* C7H8OS2 [Pca2_1]: r2SCAN+rVV10 electron density-of-states effective mass 7.8 m₀, electron effective density of states (Nc) at 300 K 5.4e+20 cm^-3, CB1–CB2 separation 0.00 eV, mh 2.8 m₀, hole DOS effective mass 3.6 m₀, hole effective density of states (Nv) at 300 K 1.7e+20 cm^-3
* TlAgTeCl6 [P312]: r2SCAN+rVV10 electron density-of-states effective mass 5.1 m₀, electron effective density of states (Nc) at 300 K 2.9e+20 cm^-3, CB1–CB2 separation 0.00 eV, mh 3.0 m₀, hole DOS effective mass 4.4 m₀, hole effective density of states (Nv) at 300 K 2.3e+20 cm^-3
* C16H24Cl4CuN2 [C2]: r2SCAN+rVV10 electron density-of-states effective mass 11 m₀, electron effective density of states (Nc) at 300 K 9e+20 cm^-3, E(next same-spin CB) − E(lowest CB) 2.42 eV, E_CBM(opposite spin) − E_CBM 2.51 eV, mh 23 m₀, hole DOS effective mass 6.7 m₀
* Ba2InAlO5 [Imma]: r²SCAN electron density-of-states effective mass 0.31 m₀, electron effective density of states (Nc) at 300 K 4.4e+18 cm^-3, CB1–CB2 separation 1.46 eV, mh 0.73 m₀, hole DOS effective mass 1.9 m₀, hole effective density of states (Nv) at 300 K 6.8e+19 cm^-3